Simulation summary

When CeHI2 (space group R3m) is calculated with rVV10, the net magnetic moment μ is 0.25 μB/atom.

When CoNiZnO4 (space group Imma) (at 10 GPa) is calculated with BEEF-vdW, the net magnetic moment μ is 0.14 μB/atom.

When Co2Pd3Fe (space group Pmm2) (-1.5% uniaxial strain along [001]) is calculated with AM05, the net magnetic moment μ is 1.24 μB/atom.

When Pt7Ni2 (space group P-31m, trigonal) (opposite spins on successive (11-20) layers) is calculated with r²SCAN, the net magnetic moment μ is 0.00 μB/atom.

We ran r²SCAN on TiMn2 (space group Fd-3m) (spins up-up-down-down) and found that its net magnetic moment μ is 0.00 μB/atom.

We ran BEEF-vdW on Ru4IrCo (space group P3m1, trigonal) (-0.8% axial strain in the [11-20] direction) and found that its net magnetic moment μ is 0.24 μB/atom.

When IrNi2Cu2 (space group Imm2, orthorhombic) is calculated with r²SCAN, the net magnetic moment μ is 0.41 μB/atom.

We ran GGA-PBEsol on Sr2CaCoS6 (space group P2_1/c, monoclinic) and found that its net magnetic moment μ is 0.09 μB/atom.